Calculated properties

GGA-PBEsol gives rutile NbO2 (P42/mnm) a theoretical density of 5.935 g cm⁻³, a mean distance to the closest neighbouring atom of 2.012 Å, a unit-cell parameter a of 4.922 Å, a unit cell dimension c of 2.885 Å and an average of the 6 shortest interatomic distances from the Nb site of 2.043 Å. Experimentally, NbO2 (P42/mnm) has a density of 5.9 g/cm³ (rutile type) and a = 4.846, c = 3.031 Å (rutile, high-temperature form).
GGA-PBE gives FeCo5 (P-3m1) a theoretical density of 8.801 g cm⁻³, a mean distance to the closest neighbouring atom of 2.483 Å, a unit-cell parameter a of 2.498 Å, a unit cell dimension c of 12.24 Å and an average of the 12 shortest interatomic distances from the Co site of 2.495 Å.
PBE+D3(BJ) gives WTiSSe3 (P3m1, trigonal) a theoretical density of 7.034 g cm⁻³, a mean distance to the closest neighbouring atom of 2.498 Å, a unit-cell parameter a of 3.322 Å, a unit cell dimension c of 12.37 Å and an average of the 6 shortest interatomic distances from the Ti site of 2.481 Å.
PBE+D3(BJ) gives ordered VS1.5Se0.5 (P-3m1, trigonal) a theoretical density of 4.486 g cm⁻³, a mean distance to the closest neighbouring atom of 2.361 Å, a unit-cell parameter a of 3.175 Å and a unit cell dimension c of 23.50 Å.
rev-vdW-DF2 gives hexagonal GeSb4Te7 a theoretical density of 6.339 g cm⁻³, a mean distance to the closest neighbouring atom of 3.032 Å, a unit-cell parameter a of 4.303 Å, a unit cell dimension c of 23.74 Å and an average of the 6 shortest interatomic distances from the Sb site of 3.106 Å. As measured, it has a density of 6.503 g/cm³ (trigonal, calculated from lattice parameters) and a = 4.21, c = 23.65 Å (hexagonal).
rVV10 gives Ge2SbInTe5 (P3m1) a theoretical density of 6.062 g cm⁻³, a mean distance to the closest neighbouring atom of 3.010 Å, a unit-cell parameter a of 4.343 Å, a unit cell dimension c of 17.10 Å and an average of the 3 shortest interatomic distances from the In site of 2.952 Å. Experiment gives Ge2SbInTe5 (trigonal, P-3m1) a density of 6.4356 g/cm³ (X-ray density from lattice parameters).
GGA-PBEsol predicts that ScInO3 (Cc, monoclinic) has a theoretical density of 5.846 g cm⁻³, a mean distance to the closest neighbouring atom of 2.092 Å, a unit-cell parameter a of 9.506 Å, a unit-cell edge length b of 5.443 Å, a unit cell dimension c of 9.723 Å and an angle β between the conventional lattice vectors a and c of 110.2 °.
GGA-PBEsol predicts that PbTaCSn (P3m1, trigonal) has a theoretical density of 10.37 g cm⁻³, a mean distance to the closest neighbouring atom of 2.434 Å, a unit-cell parameter a of 3.331 Å, a unit cell dimension c of 17.29 Å and a Pb-site bond distance averaged over the first neighbor shell of 3.109 Å.
GGA-PBEsol predicts that Fe3Co2Pt (P4/mmm, tetragonal) has a theoretical density of 11.30 g cm⁻³, a mean distance to the closest neighbouring atom of 2.456 Å, a unit-cell parameter a of 2.719 Å, a unit cell dimension c of 9.554 Å and an average of the 14 shortest interatomic distances from the Pt site of 2.774 Å.
GGA-PBE predicts that LaSi2TaO8 (I-4m2, tetragonal) has a theoretical density of 5.776 g cm⁻³, a mean distance to the closest neighbouring atom of 1.755 Å, a unit-cell parameter a of 6.932 Å, a unit cell dimension c of 6.031 Å and an average of the 8 shortest interatomic distances from the La site of 2.405 Å.
LDA predicts that HfMoV2S8 (P2/m, monoclinic) has a theoretical density of 5.215 g cm⁻³, a mean distance to the closest neighbouring atom of 2.319 Å, a unit-cell parameter a of 5.988 Å, a unit-cell edge length b of 3.216 Å, a unit cell dimension c of 10.46 Å and an angle β between the conventional lattice vectors a and c of 90.14 °.
GGA-PBEsol gives ordered Hf0.75Ti0.25C (Pm-3m, cubic) a theoretical density of 11.19 g cm⁻³, a mean distance to the closest neighbouring atom of 2.271 Å, a unit-cell parameter a of 4.541 Å and an average of the 6 shortest interatomic distances from the Ti site of 2.271 Å.
GGA-PBEsol gives ordered MgS0.75Te0.25 (Cm, monoclinic) a theoretical density of 2.678 g cm⁻³, a mean distance to the closest neighbouring atom of 2.488 Å, a unit-cell parameter a of 15.09 Å, a unit-cell edge length b of 4.165 Å, a unit cell dimension c of 7.163 Å and an angle β between the conventional lattice vectors a and c of 117.8 °.
GGA-PBEsol predicts that CoNiAl2 (Pmn21) has a theoretical density of 5.723 g cm⁻³, a mean distance to the closest neighbouring atom of 2.404 Å, a unit-cell parameter a of 2.720 Å, a unit-cell edge length b of 6.199 Å, a unit cell dimension c of 5.905 Å and an average of the 8 shortest interatomic distances from the Al site of 2.504 Å.
GGA-PBE predicts that PbGe2C (P-6m2) has a theoretical density of 6.965 g cm⁻³, a mean distance to the closest neighbouring atom of 2.204 Å, a unit-cell parameter a of 3.929 Å, a unit cell dimension c of 13.00 Å and an average of the 3 shortest interatomic distances from the Pb site of 2.403 Å.
GGA-PBE predicts that B3Al3N5P (P3m1, trigonal) has a theoretical density of 3.158 g cm⁻³, a mean distance to the closest neighbouring atom of 1.706 Å, a unit-cell parameter a of 2.972 Å, a unit cell dimension c of 14.73 Å and a B-site bond distance averaged over the first neighbor shell of 1.716 Å.
GGA-PBE predicts that Ba2AlVSe6 (P4/mmm) has a theoretical density of 5.342 g cm⁻³, a mean distance to the closest neighbouring atom of 2.711 Å, a unit-cell parameter a of 4.987 Å, a unit cell dimension c of 10.33 Å and a Se-site bond distance averaged over the first neighbor shell of 2.504 Å.
GGA-PBEsol gives Zn3SeTe2 (P-3m1) a theoretical density of 6.944 g cm⁻³, a mean distance to the closest neighbouring atom of 2.734 Å, a unit-cell parameter a of 3.879 Å, a unit cell dimension c of 9.732 Å and an average of the 6 shortest interatomic distances from the Zn site of 2.767 Å.
GGA-PBE predicts that Na2H2SbBr (Pm, monoclinic) has a theoretical density of 3.053 g cm⁻³, a mean distance to the closest neighbouring atom of 2.250 Å, a unit-cell parameter a of 4.770 Å, a unit-cell edge length b of 4.080 Å, a unit cell dimension c of 7.062 Å and an angle β between the conventional lattice vectors a and c of 98.96 °.
GGA-PBEsol gives Al4PAs2Sb (P3m1, trigonal) a theoretical density of 3.600 g cm⁻³, a mean distance to the closest neighbouring atom of 2.455 Å, a unit-cell parameter a of 4.047 Å, a unit cell dimension c of 13.35 Å and an average of the 4 shortest interatomic distances from the Al site of 2.489 Å.
GGA-PBE predicts that Mn6IrAu (P-6m2, hexagonal) has a theoretical density of 12.31 g cm⁻³, a mean distance to the closest neighbouring atom of 2.439 Å, a unit-cell parameter a of 5.247 Å, a unit cell dimension c of 4.067 Å and an average of the 12 shortest interatomic distances from the Au site of 2.629 Å.
GGA-PBE predicts that Cu2GaAlO4 (P2/m, monoclinic) has a theoretical density of 5.507 g cm⁻³, a mean distance to the closest neighbouring atom of 1.900 Å, a unit-cell parameter a of 5.124 Å, a unit-cell edge length b of 2.949 Å, a unit cell dimension c of 5.990 Å and an angle β between the conventional lattice vectors a and c of 106.5 °.
rev-vdW-DF2 predicts that B1 PbSe (input space group Pnma, No. 62) has a theoretical density of 8.099 g cm⁻³, a mean distance to the closest neighbouring atom of 3.084 Å, a unit-cell parameter a of 6.168 Å and a minimum pair distance r_min around Pb sites of 3.084 Å. In the lab, PbSe (Fm-3m) shows a density of 8.1 g/cm³ (clausthalite, cubic, single crystal) and a = 6.117 Å (NaCl type, 300 K).
LDA predicts that Ba2PSbSe6 (Fm-3m, cubic) has a theoretical density of 5.662 g cm⁻³, a mean distance to the closest neighbouring atom of 2.686 Å, a unit-cell parameter a of 10.19 Å and an average of the 2 shortest interatomic distances from the Se site of 2.547 Å.